Computed values

gaseous [(InH3)2]⁺, doublet, in loosely held pieces, cation of: indium trihydride dimer by ωB97X-D3(BJ) => lowest Hirshfeld partial charge on any In atom 0.61 e, most positive stockholder (Hirshfeld) charge of any In atom 0.63 e, lowest Hirshfeld partial charge on any H atom -0.14 e, most positive stockholder (Hirshfeld) charge of any H atom 0.06 e, lowest Hirshfeld spin population (Nα − Nβ) on one In atom 0.06, highest Hirshfeld spin population among the indium atoms 0.69